At the r2SCAN level, In2GaSn [Fm-3m] shows a reflectivity at 450 nm of 91 %, a reflectivity at 550 nm of 90 %, a reflectivity at 633 nm of 90 % and a reflectivity at 650 nm of 89 %.
According to r2SCAN, NiIr4ZnGa2 [P4/mmm] has a reflectivity at 450 nm of 53 %, a reflectivity at 550 nm of 54 %, a reflectivity at 633 nm of 55 % and a reflectivity at 650 nm of 54 %.
At the r2SCAN level, NbRh3Al2 [P4/mmm] shows a reflectivity at 450 nm of 49 %, a reflectivity at 550 nm of 57 %, a reflectivity at 633 nm of 53 % and a reflectivity at 650 nm of 53 %.
According to r2SCAN, TiCu9 [C2/m] has a reflectivity at 450 nm of 64 %, a reflectivity at 550 nm of 67 %, a reflectivity at 633 nm of 64 % and a reflectivity at 650 nm of 64 %.
At the r2SCAN level, Mg6PdGa2 [P-62m] shows a reflectivity at 450 nm of 75 %, a reflectivity at 550 nm of 77 %, a reflectivity at 633 nm of 80 % and a reflectivity at 650 nm of 80 %.
At the r2SCAN level, Cu3Zn [I4/mmm] shows a reflectivity at 450 nm of 51 %, a reflectivity at 550 nm of 77 %, a reflectivity at 633 nm of 93 % and a reflectivity at 650 nm of 94 %.
According to r2SCAN, Y2InSi2 [P4/mbm] has a reflectivity at 450 nm of 54 %, a reflectivity at 550 nm of 51 %, a reflectivity at 633 nm of 54 % and a reflectivity at 650 nm of 54 %.
According to r2SCAN+U, YNi4Au3O12 [Im-3] has a reflectivity at 450 nm of 24 %, a reflectivity at 550 nm of 18 %, a reflectivity at 633 nm of 15 % and a reflectivity at 650 nm of 14 %.
At the r2SCAN level, Ca2PdAu [Fm-3m] shows a reflectivity at 450 nm of 52 %, a reflectivity at 550 nm of 68 %, a reflectivity at 633 nm of 74 % and a reflectivity at 650 nm of 74 %.
According to r2SCAN, Pd5CuAl6 [Cmmm] has a reflectivity at 450 nm of 40 %, a reflectivity at 550 nm of 25 %, a reflectivity at 633 nm of 73 % and a reflectivity at 650 nm of 79 %.
At the r2SCAN level, Ni3ZnB2 [C2/m] shows a reflectivity at 450 nm of 46 %, a reflectivity at 550 nm of 51 %, a reflectivity at 633 nm of 52 % and a reflectivity at 650 nm of 52 %.
According to r2SCAN+rVV10, Cu3SbTe4 [I-42m] has a reflectivity at 450 nm of 36 %, a reflectivity at 550 nm of 39 %, a reflectivity at 633 nm of 40 % and a reflectivity at 650 nm of 39 %.
At the r2SCAN level, Y4IrCu3 [Pmm2] shows a reflectivity at 450 nm of 48 %, a reflectivity at 550 nm of 53 %, a reflectivity at 633 nm of 57 % and a reflectivity at 650 nm of 58 %.
At the r2SCAN level, Ca2Pd4InGe3 [P-4m2] shows a reflectivity at 450 nm of 52 %, a reflectivity at 550 nm of 70 %, a reflectivity at 633 nm of 71 % and a reflectivity at 650 nm of 70 %.
At the r2SCAN level, Ca2Ni3ZnSi4 [P-4m2] shows a reflectivity at 450 nm of 41 %, a reflectivity at 550 nm of 50 %, a reflectivity at 633 nm of 56 % and a reflectivity at 650 nm of 58 %.
According to r2SCAN, ordered SrMg0.8Zn0.2 [P4/mmm] has a reflectivity at 450 nm of 58 %, a reflectivity at 550 nm of 60 %, a reflectivity at 633 nm of 56 % and a reflectivity at 650 nm of 55 %.
According to r2SCAN, Sc6Ni5 [Immm] has a reflectivity at 450 nm of 38 %, a reflectivity at 550 nm of 38 %, a reflectivity at 633 nm of 42 % and a reflectivity at 650 nm of 44 %.
At the r2SCAN level, LaYbZn2 [Fm-3m] shows a reflectivity at 450 nm of 68 %, a reflectivity at 550 nm of 56 %, a reflectivity at 633 nm of 55 % and a reflectivity at 650 nm of 54 %.
At the r2SCAN level, YVB4 [Pbam] shows a reflectivity at 450 nm of 45 %, a reflectivity at 550 nm of 46 %, a reflectivity at 633 nm of 47 % and a reflectivity at 650 nm of 48 %.
According to r2SCAN, Nb2CuP [P21/m] has a reflectivity at 450 nm of 50 %, a reflectivity at 550 nm of 51 %, a reflectivity at 633 nm of 53 % and a reflectivity at 650 nm of 54 %.
According to r2SCAN, Mg2Pb [Pnma] has a reflectivity at 450 nm of 69 %, a reflectivity at 550 nm of 67 %, a reflectivity at 633 nm of 63 % and a reflectivity at 650 nm of 62 %.
At the r2SCAN level, CsCl-type YbRh shows a reflectivity at 450 nm of 44 %, a reflectivity at 550 nm of 50 %, a reflectivity at 633 nm of 57 % and a reflectivity at 650 nm of 59 %.
At the r2SCAN level, SrPdPtGe2 [I-4m2] shows a reflectivity at 450 nm of 35 %, a reflectivity at 550 nm of 47 %, a reflectivity at 633 nm of 48 % and a reflectivity at 650 nm of 48 %.
At the r2SCAN level, Ru2GaGe [P4/mmm] shows a reflectivity at 450 nm of 50 %, a reflectivity at 550 nm of 40 %, a reflectivity at 633 nm of 32 % and a reflectivity at 650 nm of 30 %.